aminated monoclinic HfO2(001), with 3.8 bridging NH2 and 3.8 bridging OH per nm², etch step *Hf + *OH + HCl(g) → *Hf-Cl + H2O(g) (HCl turning OH into H2O), 1.06 nm² cell
functional: transition-state theory on ωB97M-V//r2SCAN+rVV10
remark: not checked against measurements; the products lie above the transition state; the surface is metastable, as it has a lower form
log10 of the rate per vacant site in s⁻¹ for barrier crossing from the gas phase, 1 Torr and 25 °C: 3.4
log10 of the rate per vacant site in s⁻¹ for barrier crossing from the gas phase, 1 Torr and 250 °C: 3.0
log10 of the rate per vacant site in s⁻¹ for barrier crossing from the gas phase, 1 Torr and 600 °C: 2.8
log10 of the unimolecular rate constant in s⁻¹ at 25 °C, adsorbed state to transition state: 9.2
log10 of the unimolecular rate constant in s⁻¹ at 250 °C, adsorbed state to transition state: 10.4